Simulation summary

When trigonal CV2 [P-3m1, No. 164] is calculated with MS2 (remark: doubtful: the average over energy may be far from the value at the Fermi level itself, and can even change the other way), the density of states within about 0.4 eV of the Fermi energy is 0.532 states/eV per atom.
When monoclinic WV2Re2Al [Pm, No. 6] (superlattice, 2/2 stacking) is calculated with r2SCAN+SOC, the density of states within about 0.4 eV of the Fermi energy is 0.538 states/eV per atom.
We ran r2SCAN+D3(BJ) on monoclinic HfZrTi2Te8 [P2/m, No. 10] (superlattice, 1/1 stacking) (remark: doubtful: the k-mesh, or the interpolation on it, may be too coarse) and found that its density of states within about 0.4 eV of the Fermi energy is 0.377 states/eV per atom.
When orthorhombic Sn2MoWO8 [Imm2, No. 44] (superlattice, 1/1 stacking) is calculated with DFT (LDA), the density of states within about 0.4 eV of the Fermi energy is 0.388 states/eV per atom, the spin polarisation in the vicinity of the Fermi level is 11.67 % and the max. atomic spin moment ms is 1.856 μ_B.
We ran TASK on cubic Ni4InSb [F-43m, No. 216] (remark: doubtful: the average over energy may be far from the value at the Fermi level itself, and can even change the other way) and found that its density of states within about 0.4 eV of the Fermi energy is 0.721 states/eV per atom.
We ran hybrid DFT (HSE06) on monoclinic TlInSn2Bi2 [Pm, No. 6] (superlattice, 1/1 stacking) (remark: doubtful) and found that its density of states within about 0.4 eV of the Fermi energy is 0.412 states/eV per atom.
We ran DFT (r2SCAN) on orthorhombic Ag5Pd5Sn2 [Pmmm, No. 47] (superlattice, 1/1 stacking) and found that its density of states within about 0.4 eV of the Fermi energy is 0.305 states/eV per atom.
We ran DFT (LDA) on ZrGaSn2 [I4/mmm] and found that its density of states within about 0.4 eV of the Fermi energy is 0.643 states/eV per atom.
When orthorhombic Sc2Hf4AsP [Amm2, No. 38] (superlattice, 1/1 stacking) is calculated with DFT (r2SCAN), the density of states within about 0.4 eV of the Fermi energy is 0.743 states/eV per atom.
We ran DFT (r2SCAN) on orthorhombic Ca4Pt4ZnCd [Pmmm, No. 47] (superlattice, 1/1 stacking) and found that its density of states within about 0.4 eV of the Fermi energy is 0.370 states/eV per atom.
We ran DFT (r2SCAN) on tetragonal NaPoS2 [I4_1/amd, No. 141] and found that its density of states within about 0.4 eV of the Fermi energy is 0.208 states/eV per atom.
When tetragonal Sc2HfTl [P4/mmm, No. 123] is calculated with DFT (PBEsol), the density of states within about 0.4 eV of the Fermi energy is 1.006 states/eV per atom, the G_VRH is 44.28 GPa, the isotropic Young's modulus in the Voigt–Reuss–Hill (VRH) scheme is 111.9 GPa, the elastic stiffness coefficient c11 is 137.9 GPa, the elastic stiffness coefficient c12 is 33.10 GPa and the elastic stiffness coefficient c13 is 68.13 GPa.
When rhombohedral Sc4RuCuAgGa [R-3m, No. 166] (superlattice, 2/2 stacking) is calculated with DFT (PBEsol), the density of states within about 0.4 eV of the Fermi energy is 0.620 states/eV per atom.
When CaPt2BiSb [P21/m] is calculated with DFT (LDA), the density of states within about 0.4 eV of the Fermi energy is 0.466 states/eV per atom.
We ran LAK on monoclinic Ta2Al3 [C2/m, No. 12] and found that its density of states within about 0.4 eV of the Fermi energy is 0.366 states/eV per atom.
When MgAlB4 [P6/mmm] (1 + 1 superlattice) is calculated with DFT (LDA), the density of states within about 0.4 eV of the Fermi energy is 0.116 states/eV per atom.
We ran DFT (r2SCAN) on trigonal Li2LaYCu4P4 [P-3m1, No. 164] (superlattice, 2/2 stacking) and found that its density of states within about 0.4 eV of the Fermi energy is 0.078 states/eV per atom.
We ran hybrid DFT (HSE06) on Yb2PdPtSb2 [P-4m2] (1 + 1 superlattice) and found that its density of states within about 0.4 eV of the Fermi energy is 1.034 states/eV per atom.
When cubic VCr2 [Fd-3m, No. 227] is calculated with hybrid DFT (HSE06), the density of states within about 0.4 eV of the Fermi energy is 0.759 states/eV per atom.
When tetragonal Ti2MoRu4Ag [P4/mmm, No. 123] is calculated with BLYP, the density of states within about 0.4 eV of the Fermi energy is 0.681 states/eV per atom.
We ran hybrid DFT (HSE06) on tetragonal PtAlIn [P4/nmm, No. 129] (superlattice, 1/1 stacking) and found that its density of states within about 0.4 eV of the Fermi energy is 0.331 states/eV per atom.
When tetragonal FeCo4 [I4/m, No. 87] is calculated with BLYP, the density of states within about 0.4 eV of the Fermi energy is 1.104 states/eV per atom, the spin polarisation in the vicinity of the Fermi level is -48.56 % and the max. atomic spin moment ms is 2.493 μ_B.
We ran mBEEF on tetragonal Sc6In2CN [P4/mmm, No. 123] (superlattice, 1/1 stacking) and found that its density of states within about 0.4 eV of the Fermi energy is 0.368 states/eV per atom.
When cubic HfPtNi4 [F-43m, No. 216] is calculated with SCAN+rVV10, the density of states within about 0.4 eV of the Fermi energy is 0.925 states/eV per atom.